Simulation summary

Q: What does SevenNet-l3i5 (machine-learned potential) give for a neutral sulfur monovacancy (site 1 of 4) in Zn4S2SeTe [P3m1, trigonal] (48-atom cell, from the pure elements)?
A: The E_form is 3.22 eV.